- ZrTi3V2C6(110) (C2/m, #12), 8.7 Å film: BLYP work function Φ 3.32 eV
- ScMnRh2(110) (Fm-3m, #225), 8.7 Å film: r2SCAN work function Φ 4.14 eV
- AuBi2Sb (R-3m), (11-20) surface, 10.7 Å film: LDA work function Φ 4.48 eV
- VW(101) (P4/nmm, #129), 8.2 Å film: rev-vdW-DF2 work function Φ 4.38 eV
- PuOF (plutonium oxyfluoride) (P4/nmm, #129), (100) surface, 5.9 Å film: PBEsol (remark: doubtful) work function Φ 2.37 eV
- Ca2AgIn(100) (Pmma, #51), 10.5 Å film: r2SCAN work function Φ 3.12 eV
- CeOBiS2(101) (P4/nmm, #129), 7.8 Å film: PBEsol work function Φ 3.38 eV
- Pd2Ge(100) (I4/mmm, #139), 13.9 Å film: LDA work function Φ 5.00 eV
- Sr2Cu2CoO2S2(100) (I4/mmm, #139), 5.7 Å film: PBEsol work function Φ 3.58 eV
- Mg4ScSe5(100) (I4/mmm, #139), 7.7 Å film: HSE06 work function Φ 3.21 eV
- Fe2Ir(100) (C2/m, #12), 16.7 Å film: BEEF-vdW work function Φ 4.71 eV
- Nb5Mo4Ru(101) (P4/mmm, #123), 12.5 Å film: HISS work function Φ 3.53 eV